Relaxed structures from a DFT study of the etch step (*Ge)SiHCl2 + H(g) → *Ge• + SiH2Cl2(g) (H• breaking the last Si-Ge back bond, from the Si side) on Ge(111), with one H on each top Ge atom

They can include metastable forms and reference structures, such as a clean host or a free molecule. Learned potentials proposed many of the starting structures, and made any amorphous part.

A slab (Cl2Ge54H18Si), relaxed in r2SCAN+rVV10 with the first 27 atoms held:
75
Lattice="11.9997 0 0 -5.9999 10.3921 0 0 0 25" pbc="T T F"
H 0 0 6
H 4 0 6
H 8 0 6
H -2 3.464 6
H 2 3.464 6
H 6 3.464 6
H -4 6.928 6
H 0 6.928 6
H 4 6.928 6
Ge 0 0 7.541
Ge 4 0 7.541
Ge 8 0 7.541
Ge -2 3.464 7.541
Ge 2 3.464 7.541
Ge 6 3.464 7.541
Ge -4 6.928 7.541
Ge 0 6.928 7.541
Ge 4 6.928 7.541
Ge 0 2.309 8.358
Ge 4 2.309 8.358
Ge 8 2.309 8.358
Ge -2 5.773 8.358
Ge 2 5.773 8.358
Ge 6 5.773 8.358
Ge -4 9.237 8.358
Ge 0 9.237 8.358
Ge 4 9.237 8.358
Ge 0 2.308 10.795
Ge 3.999 2.309 10.789
Ge 8.005 2.309 10.794
Ge -1.998 5.771 10.795
Ge 2.003 5.772 10.797
Ge 6.004 5.773 10.798
Ge -4 9.235 10.796
Ge 0.001 9.233 10.789
Ge 4.004 9.237 10.798
Ge 2.003 1.153 11.606
Ge 6.001 1.151 11.587
Ge 10.004 1.153 11.619
Ge 0.004 4.617 11.614
Ge 4.006 4.616 11.612
Ge 8.004 4.616 11.618
Ge -1.997 8.08 11.607
Ge 2.004 8.082 11.61
Ge 6.002 8.08 11.625
Ge 5.999 1.148 14.014
Ge 2.006 1.151 14.042
Ge -1.996 8.081 14.044
Ge 10.004 1.151 14.062
Ge 0.005 4.616 14.055
Ge 4.01 4.606 14.055
Ge 8.004 4.613 14.061
Ge 1.999 8.089 14.053
Ge 6.015 8.086 14.075
Ge 0.011 0.008 14.847
Ge 7.991 0.01 14.828
Ge 6.012 3.439 14.829
Ge -1.992 3.461 14.841
Ge 2.006 3.456 14.834
Ge -3.983 6.921 14.847
Ge 0.002 6.926 14.834
Ge 4.004 6.923 14.836
Ge -1.991 10.39 14.821
H 0.046 0.029 16.385
H 4.023 0.005 16.362
H 7.94 0.04 16.364
H 2.01 3.448 16.376
H 6.017 3.373 16.364
H -1.987 3.461 16.382
H -3.949 6.934 16.385
H -0.001 6.93 16.376
Si 3.882 6.857 17.205
H 2.662 6.182 17.703
Cl 5.489 5.848 17.995
Cl 3.873 8.759 17.988

A slab (Cl2Ge54H18Si), relaxed in r2SCAN+rVV10 with the first 27 atoms held:
75
Lattice="11.9997 0 0 -5.9999 10.3921 0 0 0 25" pbc="T T F"
H 0 0 6
H 4 0 6
H 8 0 6
H -2 3.464 6
H 2 3.464 6
H 6 3.464 6
H -4 6.928 6
H 0 6.928 6
H 4 6.928 6
Ge 0 0 7.541
Ge 4 0 7.541
Ge 8 0 7.541
Ge -2 3.464 7.541
Ge 2 3.464 7.541
Ge 6 3.464 7.541
Ge -4 6.928 7.541
Ge 0 6.928 7.541
Ge 4 6.928 7.541
Ge 0 2.309 8.358
Ge 4 2.309 8.358
Ge 8 2.309 8.358
Ge -2 5.773 8.358
Ge 2 5.773 8.358
Ge 6 5.773 8.358
Ge -4 9.237 8.358
Ge 0 9.237 8.358
Ge 4 9.237 8.358
Ge 0 2.309 10.794
Ge 4.004 2.309 10.789
Ge 8.004 2.308 10.795
Ge -1.998 5.77 10.795
Ge 2 5.773 10.798
Ge 6.001 5.772 10.797
Ge -3.997 9.233 10.789
Ge 0.004 9.235 10.796
Ge 4 9.237 10.798
Ge 2.006 1.15 11.587
Ge 6.003 1.153 11.606
Ge 10.003 1.153 11.619
Ge 0.003 4.616 11.618
Ge 4.001 4.616 11.612
Ge 8.003 4.617 11.614
Ge -1.997 8.08 11.607
Ge 2.004 8.08 11.625
Ge 6.003 8.082 11.611
Ge 2.009 1.148 14.014
Ge 6.003 1.151 14.042
Ge -1.995 8.081 14.044
Ge 10.006 1.151 14.061
Ge 0.005 4.614 14.06
Ge 3.999 4.606 14.055
Ge 8.004 4.615 14.055
Ge 1.994 8.086 14.074
Ge 6.01 8.088 14.054
Ge 0.02 0.009 14.829
Ge 8 0.008 14.846
Ge 2 3.439 14.828
Ge -1.995 3.46 14.841
Ge 6.006 3.456 14.835
Ge -3.99 6.925 14.834
Ge -0.005 6.922 14.847
Ge 4.007 6.923 14.836
Ge -1.998 10.391 14.82
H 0.075 0.04 16.365
H 3.993 0.005 16.362
H 7.971 0.029 16.384
H 1.999 3.375 16.363
H 6.006 3.447 16.377
H -1.996 3.461 16.382
H -3.982 6.929 16.376
H -0.032 6.935 16.385
Si 4.14 6.856 17.205
H 5.362 6.183 17.698
Cl 2.537 5.843 18
Cl 4.149 8.756 17.989

A slab (Cl2Ge54H18Si), relaxed in r2SCAN+rVV10 with the first 27 atoms held:
75
Lattice="11.9997 0 0 -5.9999 10.3921 0 0 0 25" pbc="T T F"
H 0 0 6
H 4 0 6
H 8 0 6
H -2 3.464 6
H 2 3.464 6
H 6 3.464 6
H -4 6.928 6
H 0 6.928 6
H 4 6.928 6
Ge 0 0 7.541
Ge 4 0 7.541
Ge 8 0 7.541
Ge -2 3.464 7.541
Ge 2 3.464 7.541
Ge 6 3.464 7.541
Ge -4 6.928 7.541
Ge 0 6.928 7.541
Ge 4 6.928 7.541
Ge 0 2.309 8.358
Ge 4 2.309 8.358
Ge 8 2.309 8.358
Ge -2 5.773 8.358
Ge 2 5.773 8.358
Ge 6 5.773 8.358
Ge -4 9.237 8.358
Ge 0 9.237 8.358
Ge 4 9.237 8.358
Ge 0.002 2.308 10.792
Ge 4.006 2.31 10.793
Ge 8.002 2.309 10.793
Ge -1.999 5.772 10.793
Ge 2.004 5.769 10.795
Ge 5.999 5.774 10.799
Ge -4 9.232 10.795
Ge -0.001 9.235 10.793
Ge 4.004 9.236 10.796
Ge 2.007 1.152 11.596
Ge 6.005 1.151 11.61
Ge 10.003 1.153 11.608
Ge 0.002 4.616 11.607
Ge 4.004 4.616 11.626
Ge 8.003 4.617 11.609
Ge -1.998 8.079 11.613
Ge 2.003 8.08 11.603
Ge 6.001 8.081 11.629
Ge 6.008 1.148 14.048
Ge 2.009 1.151 14.026
Ge 10.006 1.154 14.045
Ge 0.003 4.613 14.044
Ge 8.004 4.616 14.047
Ge 2.003 8.078 14.041
Ge 4.004 4.603 14.075
Ge -1.996 8.079 14.053
Ge 6.01 8.089 14.08
Ge 0.014 0.018 14.833
Ge 1.994 3.448 14.832
Ge -1.996 3.461 14.83
Ge 6.018 3.451 14.842
Ge -3.988 6.919 14.846
Ge 0.006 6.92 14.83
Ge -1.995 10.39 14.828
Ge 2.011 10.386 14.831
Ge 4.003 6.923 14.852
H 3.998 0.005 16.369
H 0.035 0.077 16.368
H 1.962 3.415 16.369
H 6.047 3.431 16.38
H -1.992 3.459 16.371
H -3.971 6.905 16.386
H 0.011 6.914 16.372
H 2.019 10.379 16.374
Si 3.829 6.984 17.233
H 2.545 7.561 17.689
Cl 3.947 5.098 18.043
Cl 5.321 8.125 18.066

A slab (Cl2Ge54H18Si), relaxed in r2SCAN+rVV10 with the first 27 atoms held:
75
Lattice="11.9997 0 0 -5.9999 10.3921 0 0 0 25" pbc="T T F"
H 0 0 6
H 4 0 6
H 8 0 6
H -2 3.464 6
H 2 3.464 6
H 6 3.464 6
H -4 6.928 6
H 0 6.928 6
H 4 6.928 6
Ge 0 0 7.541
Ge 4 0 7.541
Ge 8 0 7.541
Ge -2 3.464 7.541
Ge 2 3.464 7.541
Ge 6 3.464 7.541
Ge -4 6.928 7.541
Ge 0 6.928 7.541
Ge 4 6.928 7.541
Ge 0 2.309 8.358
Ge 4 2.309 8.358
Ge 8 2.309 8.358
Ge -2 5.773 8.358
Ge 2 5.773 8.358
Ge 6 5.773 8.358
Ge -4 9.237 8.358
Ge 0 9.237 8.358
Ge 4 9.237 8.358
Ge 0.002 2.307 10.793
Ge 4 2.306 10.793
Ge 8.003 2.308 10.793
Ge -1.998 5.772 10.792
Ge 2 5.775 10.795
Ge 6.003 5.774 10.796
Ge -4.002 9.236 10.795
Ge 0.006 9.238 10.793
Ge 4.002 9.233 10.799
Ge 2.002 1.152 11.612
Ge 6.003 1.155 11.609
Ge 10.004 1.151 11.609
Ge 0.003 4.615 11.607
Ge 4.003 4.616 11.602
Ge 8.004 4.616 11.608
Ge -1.995 8.084 11.596
Ge 2.003 8.081 11.624
Ge 6.002 8.078 11.629
Ge 6.002 1.157 14.047
Ge 10.005 1.151 14.047
Ge 0.001 4.616 14.044
Ge 4.003 4.615 14.04
Ge 8.009 4.616 14.046
Ge -1.991 8.086 14.027
Ge 2.004 1.15 14.052
Ge 1.995 8.086 14.072
Ge 6.018 8.079 14.081
Ge 0.004 0.003 14.847
Ge 8.004 0.011 14.84
Ge -1.993 3.458 14.831
Ge 2.002 3.462 14.829
Ge 6.007 3.467 14.831
Ge -3.968 6.92 14.834
Ge -0.009 6.921 14.831
Ge 4.003 6.923 14.849
Ge -1.992 10.387 14.83
H 0.003 0.02 16.387
H 8.003 0.044 16.378
H -1.99 3.459 16.372
H 2.001 3.464 16.371
H 6.007 3.47 16.373
H -3.901 6.906 16.369
H -0.047 6.907 16.369
H -1.989 10.374 16.371
Si 3.958 6.727 17.229
H 3.76 5.328 17.673
Cl 2.424 7.827 18.043
Cl 5.716 7.373 18.073

A slab (Cl2Ge54H18Si), relaxed in r2SCAN+rVV10 with the first 27 atoms held:
75
Lattice="11.9997 0 0 -5.9999 10.3921 0 0 0 27.5" pbc="T T F"
H 0 0 6
H 4 0 6
H 8 0 6
H -2 3.464 6
H 2 3.464 6
H 6 3.464 6
H -4 6.928 6
H 0 6.928 6
H 4 6.928 6
Ge 0 0 7.541
Ge 4 0 7.541
Ge 8 0 7.541
Ge -2 3.464 7.541
Ge 2 3.464 7.541
Ge 6 3.464 7.541
Ge -4 6.928 7.541
Ge 0 6.928 7.541
Ge 4 6.928 7.541
Ge 0 2.309 8.358
Ge 4 2.309 8.358
Ge 8 2.309 8.358
Ge -2 5.773 8.358
Ge 2 5.773 8.358
Ge 6 5.773 8.358
Ge -4 9.237 8.358
Ge 0 9.237 8.358
Ge 4 9.237 8.358
Ge 0 2.309 10.795
Ge 3.999 2.309 10.789
Ge 8.005 2.309 10.794
Ge -1.998 5.771 10.795
Ge 2.002 5.772 10.797
Ge 6.004 5.773 10.798
Ge -4 9.235 10.796
Ge 0.001 9.233 10.789
Ge 4.004 9.237 10.798
Ge 2.003 1.153 11.606
Ge 6.001 1.151 11.587
Ge 10.004 1.153 11.619
Ge 0.004 4.617 11.614
Ge 4.006 4.616 11.611
Ge 8.004 4.617 11.618
Ge -1.996 8.08 11.606
Ge 2.004 8.083 11.61
Ge 6.003 8.08 11.625
Ge 6 1.148 14.013
Ge 2.006 1.151 14.042
Ge -1.995 8.081 14.042
Ge 10.004 1.152 14.061
Ge 0.006 4.616 14.054
Ge 4.011 4.606 14.054
Ge 8.005 4.614 14.061
Ge 1.999 8.089 14.053
Ge 6.016 8.086 14.075
Ge 0.011 0.008 14.847
Ge 7.991 0.01 14.828
Ge 6.012 3.44 14.829
Ge -1.992 3.461 14.84
Ge 2.006 3.457 14.833
Ge -3.981 6.922 14.846
Ge 0.003 6.926 14.833
Ge 4.004 6.924 14.835
Ge -1.99 10.39 14.82
H 0.045 0.028 16.385
H 4.024 0.004 16.361
H 7.941 0.041 16.364
H 2.011 3.448 16.375
H 6.016 3.374 16.364
H -1.987 3.462 16.382
H -3.945 6.936 16.384
H 0 6.931 16.375
Si 3.886 6.855 17.204
H 2.675 6.166 17.705
Cl 5.507 5.863 17.988
Cl 3.861 8.756 17.987
